Computed values

(10-14)-oriented NASICON-type AgTi<sub>2</sub>(PO<sub>4</sub>)<sub>3</sub> surface, outermost layer O, subsurface TiO, from the bulk band edges
functional: hybrid DFT (HSE06)
electron affinity: 3.99 eV

Sr4ZrTi3O12 (P4/mmm), (001) surface, ending in SrO over TiO2, SrO, TiO2, SrO and ZrO2, from the bulk band edges
functional: hybrid DFT (HSE06)
electron affinity: 1.16 eV